gamma-CuBr (space group F-43m), (110) surface, 3.9 Å film; DFT-PBEsol; calculated energy gap 1.44 eV; vs measured: bulk CuBr (F-43m): band gap = 2.94 eV (298 K)